Computed values

K2NaInSb2 (Cmce), neutral Sb vacancy (4-fold site), 24-atom cell / DFT-r2SCAN (remark: doubtful) / total magnetization of the cell: 1 μB
Fe3O4 (I4_1/amd, tetragonal), Li(Fe) center (4-fold site), 1 in 12 / HISS / total magnetization of the cell: 53 μB / maximum local spin moment: 4.220 μB